Crystal & Symmetry & Method & Bulk modulus B_0 [GPa] \\
\hline
In4NSb3 & #121 & DFT (r2SCAN) & 57 \\
Ga7P2Bi4Sb & #160 & PET-OMAD-S (machine-learned potential) & 48 \\
Ni4Cu5 & #139 & DFT (r2SCAN) & 183 \\
Co4Ga & I4/m & DFT (LDA) & 235 \\